Computed values

PBEsol + defect scattering theory gives the rearranged defect that replaces one Cu with Cl in Cu₂Al₃ [P-3m1] (remark: not checked against measurements; less reliable, as a host atom has left its site) a residual resistivity in the dilute limit (averaged over directions) of 31.3 μΩ cm per at.%.